Computed values

p-OSG (SiCOH) with 2 CH3 per 3 Si (cell composition Si27C18O45H54), reaction Si-O + HF → Si-F + H-O of one molecule with one Si-O bond, at one Si–O–Si linkage of 128°, 1.64 Å breaking bond selected for a low-energy saddle point, target Si bonded to 3 O and 1 C, leaving O to 2 Si by PBE0-D3(BJ) on r2SCAN+rVV10 geometries (remark: not checked against measurements; the glass is a bond-switching model) => relative energy ΔE of the reactant complex (free gas + empty glass = 0) -0.26 eV
electron-impact cracking of AlF(NH2) gas to Al(NH2)⁺ + F + 2e⁻ by r2SCAN-D4//ωB97X-D3(BJ) (remark: not checked against measurements) => thermodynamic energy threshold E_thr at 0 K 13.38 eV
C in P63/mmc, graphitic structure, in tension along [10-10], other stresses relaxed by r2SCAN+rVV10 => lateral strain normal to both the tensile axis and [-12-10] at 1% elongation 0.0 %, lateral strain normal to both the tensile axis and [-12-10] at 2.5% elongation 0.3 %, lateral strain normal to both the tensile axis and [-12-10] at 5% elongation 0.4 %, lateral strain normal to both the tensile axis and [-12-10] at 7.5% elongation 0.8 %, lateral strain normal to both the tensile axis and [-12-10] at 10% elongation 0.9 %, lateral strain normal to both the tensile axis and [-12-10] at 12.5% elongation 1.0 %
Σ3 (112)[1-10] symmetric tilt grain boundary in rock-salt TaC by PBEsol+SOC + Landauer transport (remark: the same calculation in r2SCAN missed its lab check on pure metals' clean boundaries) => specific resistance 1.55 fΩ m², mean reflection coefficient for electrons 63.1 %, Landauer–Büttiker conductance per unit area 0.4074 ×10¹⁵ S/m²
O2(a) → 2 O(a) over Rh(211) predosed with O to 16.9 atoms/nm², simulation cell of 1.07 nm² in the surface plane by RPBE//rev-vdW-DF2 (remark: the surface itself rearranges; an adsorbed state may be short-lived; the layer has a lower arrangement that the search missed; may include a further rebuilding of the surface; the layer is metastable; the products may have a lower form, or attract) => reverse activation barrier from the separately adsorbed products 1.05 eV
nonpolar o-phase (Pbcn) HfO2 (111) film with 5 layers of metal ions and vacuum on both sides, Miller indices referred to a 4.9 × 5.7 × 5.2 Å cell, under +1.5% biaxial strain, clean surfaces by r2SCAN+rVV10 (remark: not checked against measurements) => effective co-ordination number of cation layer 1, counting inwards from each face and averaging the two 4.8, effective co-ordination number of cation layer 2, counting inwards from each face and averaging the two 5.8, effective co-ordination number of cation layer 3, counting inwards from each face and averaging the two 5.9
GaN, Cu_{Ga} center, total magnetic moment 3 μB for q = +1 and 2 μB for q = 0 by DD-r2SCAN (remark: such values missed their lab check) => lattice relaxation energy in charge state +1, starting from the relaxed structure of charge state 0 0.35 eV, dimensionless Huang–Rhys coupling constant S for the defect relaxing in charge state +1 from its charge 0 geometry 7.4, effective phonon frequency ħΩ for charge state +1 in the +1/0 configuration coordinate diagram 35 meV, lattice relaxation energy in charge state 0, starting from the relaxed structure of charge state +1 0.37 eV, dimensionless Huang–Rhys coupling constant S for the defect relaxing in charge state 0 from its charge +1 geometry 7.6, effective phonon frequency ħΩ for charge state 0 in the +1/0 configuration coordinate diagram 37 meV
polar orthorhombic ZrO2 (space group 29) with cation-site Al at 6.25% and compensating O vacancies on 1.56% of the O sublattice, (001)-oriented film at -2% biaxial strain, single Zr30Al2O63 special quasirandom structure by DFT-r2SCAN (remark: not checked against measurements) => lattice parameter a 5.171 Å, b lattice parameter 4.953 Å, lattice constant c 5.142 Å
m-ZrO2, (O_{i}–O_{i}) defect complex, charge +1, spin 1/2, about C1 symmetry, nucleus: O with 1 O at 1.36 Å and 3 Zr at 2.22 to 2.83 Å, part of the defect and with the most spin by DD-PBE0 on HSE06 geometries (remark: the sign means little, as η is near 1) => eQV_zz/h at the ¹⁷O nucleus 14.0 MHz
dissociation of TiI4* into TiI3* and I* on the Si-terminated TiSi(210) surface (lattice parameters b < c < a) by optB88-vdW//rev-vdW-DF2 (remark: the same calculation in rev-vdW-DF2 missed its lab check) => reaction barrier measured from the adsorbed reactant 0.02 eV, apparent activation energy relative to the gas-phase reactant -3.00 eV
Ru(0001)/Ru2Al3(110) junction between hcp Ru and Os2Al3-type Ru2Al3, stacking from bottom to top, 15:3 coincidence cell, strain ≤ 1.8%, close-packed rows rotated by 25° from one crystal to the next by DFT-r2SCAN (remark: an idealized interface) => Bader charge transfer per unit area, bottom Ru (positive when this Ru donates electrons) -4.5 e/nm², Q_Bader/A of the upper Ru2Al3 4.5 e/nm²
CH3CHCH2N(CH3)CH3* → CH3N(CH3)CH2CHCH2* + H* on Ni/Si-terminated NiSi(111) by harmonic transition-state theory on r2SCAN+rVV10//rev-vdW-DF2 (remark: the same calculation in rev-vdW-DF2 missed its lab check on barriers) => log10 of the rate constant of the forward reaction in s⁻¹ at 200 °C -3.6, log10 of the rate constant of the forward reaction in s⁻¹ at 300 °C -0.7, log10 of the rate constant of the forward reaction in s⁻¹ at 400 °C 1.4, log10 of the reverse rate coefficient in s⁻¹ per surface site at 300 °C, for unit coverages of the reacting species -3.0
a-In–Ga–Zn–O with cation ratio In:Ga:Zn = 3:1:2, O atom (neighbours In at 2.05 Å (which has 5 O), In at 2.08 Å (5 O), In at 2.31 Å (6 O), In at 2.56 Å (6 O)), pristine structure from quench run 3, 1 eV line broadening, absolute energy scale set by the measured peak of ZnO by r2SCAN with half a core hole (remark: not checked against measurements; a learned potential made the glass) => O K-edge absorption cross section at the 1st of 3 peaks 1.36 Mb, O K-edge absorption cross section at the 2nd of 3 peaks 0.87 Mb, σ_abs at the 3rd of 3 O K-edge peaks 0.46 Mb
Ni(CH3NC(CH3)NCH2)(Me-amd) adsorbed on Al/Ni-terminated NiAl(110), Me-amd: N,N'-dimethylacetamidinate by r2SCAN+rVV10//rev-vdW-DF2 (remark: the same calculation in rev-vdW-DF2 missed its lab check) => formation energy ΔE_f with respect to solid nickel and gaseous CH4, NH3 and H2 8.76 eV
GaP, Zn_{Ga} center by DFT-r2SCAN => Q_Bader(Zn), q = -1 0.65 e
formation of the SbHF⁺/H⁻ ion pair in electron collisions with free SbH2F molecules by CCSD(T)//ωB97X-D3(BJ) (remark: not checked against measurements) => thermodynamic energy threshold E_thr at 0 K 10.64 eV